Calculated properties

Q: What does DD-RSH-CAM give for Fe on In's site in InAl7N8 (space group Cm) (an ordered alloy)?
A: The nearest-neighbour Fe–N distance, charge state +1 is 1.91 angstrom, the iron displacement from the lattice site in the +1 charge state is 0.02 angstrom, the nearest-neighbour Fe–N distance, charge state 0 is 1.95 angstrom, the iron displacement from the lattice site in the 0 charge state is 0.02 angstrom, the nearest-neighbour Fe–N distance, charge state -1 is 2.04 angstrom and the iron displacement from the lattice site in the -1 charge state is 0.01 angstrom.

Q: What does DD-RSH-CAM give for interstitial Fe in wurtzite AlN (space group P63mc)?
A: The nearest-neighbour Fe–N distance, charge state +3 is 1.95 angstrom, the nearest-neighbour Fe–N distance, charge state +2 is 2.02 angstrom, the nearest-neighbour Fe–N distance, charge state +1 is 2.08 angstrom and the nearest-neighbour Fe–N distance, charge state 0 is 2.08 angstrom.

Task: estimate the r²SCAN result for an interstitial Fe atom in beta-silicon nitride (space group P6<sub>3</sub>/m, no. 176) (remark: this charge state isn't settled).
Answer: nearest-neighbour Fe–N distance, charge state +2 2.38 angstrom, nearest-neighbour Fe–N distance, charge state +1 2.44 angstrom, nearest-neighbour Fe–N distance, charge state 0 2.44 angstrom and nearest-neighbour Fe–N distance, charge state -3 2.11 angstrom